DFT results

1. Cu2In2Te3S (C2), (110) surface: HSE06, as a correction to r2SCAN+rVV10 IP (HSE06, most stable facet) 5.28 eV, electron affinity χ calculated with HSE06 4.12 eV
2. PbGeS2 (P21/m), (001) surface: HSE06, as a correction to r2SCAN+rVV10 (remark: about 1.3 eV more on a face of like energy) IP (HSE06, most stable facet) 4.25 eV, electron affinity χ calculated with HSE06 2.74 eV
3. Cs2GeSe3(11-1) surface (C2/m): HSE06, as a correction to r2SCAN+rVV10 (remark: about 0.9 eV more on a face of like energy) IP (HSE06, most stable facet) 4.82 eV, electron affinity χ calculated with HSE06 2.13 eV
4. CaBi2Se4(0001) surface (R-3m): HSE06, as a correction to r2SCAN+rVV10 IP (HSE06, most stable facet) 5.92 eV, electron affinity χ calculated with HSE06 4.60 eV
5. Cu2InBSe4 (I-4), (101) surface: HSE06, as a correction to r2SCAN+rVV10 IP (HSE06, most stable facet) 5.71 eV, electron affinity χ calculated with HSE06 3.78 eV
6. 8H-silicon carbide(11-20) surface: HSE06, as a correction to r2SCAN+rVV10 IP (HSE06, most stable facet) 6.51 eV, electron affinity χ calculated with HSE06 3.86 eV; vs lab value: SiC (6H, P63mc): electron affinity 3.7 eV (300 K); SiC (cubic, F-43m): ionisation energy 7 eV (photoemission threshold)
7. TlGe3SbTe5 (R3m), (11-20) surface: HSE06, as a correction to r2SCAN+rVV10 (remark: a learned potential puts a cut that couldn't be used 0.15 J/m² lower) IP (HSE06, most stable facet) 4.60 eV, electron affinity χ calculated with HSE06 4.02 eV
8. InGaO3 II(10-10) surface: HSE06, as a correction to r2SCAN+rVV10 IP (HSE06, most stable facet) 7.32 eV, electron affinity χ calculated with HSE06 3.86 eV
9. LiBiO2(001) surface (P4/nmm): HSE06, as a correction to r2SCAN+rVV10 (remark: the crystal distorts in a learned potential) IP (HSE06, most stable facet) 4.60 eV, electron affinity χ calculated with HSE06 3.17 eV
10. BaTe2 (I4/mcm), (112) surface: HSE06, as a correction to r2SCAN+rVV10 IP (HSE06, most stable facet) 4.15 eV, electron affinity χ calculated with HSE06 3.03 eV
11. CaBi2O4(100) surface (C2/m): HSE06, as a correction to r2SCAN+rVV10 IP (HSE06, most stable facet) 5.14 eV, electron affinity χ calculated with HSE06 1.42 eV
12. Ag2HgSnTe2Se2 (P1), (203) surface: HSE06, as a correction to r2SCAN+rVV10 (remark: a learned potential puts a cut that couldn't be used 0.09 J/m² lower) IP (HSE06, most stable facet) 5.54 eV, electron affinity χ calculated with HSE06 4.92 eV